DFT results

compound  symmetry  method  average DOS within approximately ±0.4 eV of the Fermi level [states/eV per atom]
ordered Ta₀.₅Nb₀.₅B₂  Cmmm  HSEsol+SOC  0.270